Simulation summary

Crystal; Symmetry; Case; Method; Remark; Result
polar orthorhombic (Pca21) ZrO2 with Ga on 6.25% of the cation sites and compensating vacancies on 1.56% of the O sites; -; stress-free, one quasi-random Zr30Ga2O63 cell, uniform polarization reversal with the polar and spacer layers swapping roles; r²SCAN+rVV10; "this method missed its lab check; real films switch at far lower fields"; "intrinsic coercive field from the path's steepest slope (forward) 6.6 MV/cm; intrinsic coercive field from the path's steepest slope (backward) 3.4 MV/cm"
reaction Al(N(CH3)2)Br2* → AlBr2* + N(CH3)2* on Al/Sc-terminated Al3Sc(111); -; -; harmonic transition-state theory on optB88-vdW//rev-vdW-DF2; the same calculation in rev-vdW-DF2 missed its lab check on barriers; "log10 of the forward rate constant in s⁻¹ (200 °C) 5.2; log10 of the forward rate constant in s⁻¹ (300 °C) 6.7; log10 of the forward rate constant in s⁻¹ (400 °C) 7.8; log10 of the backward rate constant in s⁻¹ (300 °C, per site at unit coverages) 8.7; log10 of the reaction probability per collision from the gas (300 °C) 0.0"
trivalent carbon defect bonded to three silicon atoms near the interface of SiO2 on the polar faces of 4H-SiC; -; 0.8 Å into the 4H-SiC from interface 2, the C face, (000-1), of 4H-SiC against SiO2, total charge +1, reaction: among the atoms of C-H + H on an anion, a step that breaks C-H and C-H and forms H-H; HISS; "one path at one site in one model; a more direct path may be much lower; a higher saddle may be missing; the same calculation in HSE06 missed its lab check"; "forward barrier 3.11 eV; reverse barrier 0.92 eV"
amorphous In-Ga-Zn-O (In:Ga:Zn = 1:3:6); -; "O atom (bonded to 1 In, 1 Ga and 2 Zn; 2.97 Å from the defect) at interstitial H (charge -1; as H on metal; nearest metals Zn at 1.7 Å, In at 1.9 Å, Zn at 2.8 Å, Zn at 2.9 Å and Zn at 3.2 Å)"; LAK on r²SCAN geometries; "such values missed their lab check; a learned potential made the glass; usually not the lowest form at this charge"; quadrupole coupling C_Q of ¹⁷O -1.99 MHz
Mn at the [1-10]-tilt Σ11 (113) symmetric grain boundary in fcc Rh; -; substitutional (Rh replaced), solute loading 2.78 atoms per nm²; PBEsol + Landauer transport; "the same calculation in r2SCAN missed its lab check on pure metals' clean boundaries; what a magnetic solute adds depends strongly on the functional; may not be converged"; "specific resistance added to the clean boundary's 0.068 fΩ m²; specific resistance 0.269 fΩ m²; mean electron reflection probability 38.7 %; Landauer conductance per area 1.436 ×10¹⁵ S/m²"
gaseous WF4(NH2)⁺; -; singlet, cation of: amidotetrafluorotungsten; ωB97X-D3(BJ); -; "Hirshfeld charge on the W atom 1.17 e; Hirshfeld charge on each F atom -0.09 e; Hirshfeld charge on the amido ligand 0.19 e"
amorphous In-Ga-Zn-O (In:Ga:Zn = 4:2:3); -; "In atom (neighbours O at 2.12, 2.12, 2.22, 2.23 and 2.41 Å; H at 1.78 Å; nearest metal Ga at 3.33 Å; 1.78 Å from the defect) at an O vacancy holding two H (charge 0; as two H on metals; the missing O was bonded to 3 In; nearest metals In at 2.0 Å, In at 2.2 Å, In at 2.3 Å, Ga at 3.0 Å and Zn at 3.1 Å)"; HSE06 on r²SCAN geometries; "such values missed their lab check, which had only other elements; a learned potential made the glass"; "quadrupole coupling C_Q of ¹¹⁵In 289 MHz; field-gradient asymmetry η 0.84"
TiSi; Pnma; nickel incorporated on the silicon sublattice (Ni_{Si}); DFT (r2SCAN); -; "relaxation volume (192-site supercell) -0.1 Å³; distance from the defect atom to the nearest Si atom 2.26 Å; displacement of the Ni defect atom from the center of its site 0.09 Å; Bader charge of the Ni defect atom -1.39 e"
gas-phase abstraction Co(tmeda)Cl2 + H → Co(CH3N(CH3)CH2CHN(CH3)CH3)Cl2 + H2; -; tmeda: tetramethylethylenediamine; r²SCAN-D4//ωB97X-D3(BJ); "the same calculation in ωB97M-V missed its lab check on transition metals' reaction enthalpies; spin-contaminated"; reaction enthalpy at 298 K -77.1 kJ/mol
the reaction AlI* + H* → Al* + HI* on Al/Ir-terminated IrAl(110); -; -; optB88-vdW//rev-vdW-DF2; this method puts whole depositions too far uphill; reaction energy (each species adsorbed separately) 2.08 eV
rhombohedral YOF; R-3m; Si on F's site; r²SCAN with HSE06 band edges; "a charge may not be stable; the host's gap may be too narrow; the carriers probably lie mostly on the host's atoms"; "transition level above valence band (-2/-3) 5.57 eV; transition level below conduction band (-2/-3) 1.07 eV"
β-Si3N4; -; iridium interstitial defect (Ir_{i}), N↑ − N↓ equivalent to 0 μB at q = -1 and 1 μB at q = -2; r²SCAN + one-dimensional multiphonon theory with HSE06 coupling; "one charge is never the lowest (negative U); other routes probably dominate; such values missed their lab check badly, and real capture can be far faster"; direct multiphonon capture cross-section at 300 K (electron capture at charge -1) 9.2e-22 cm²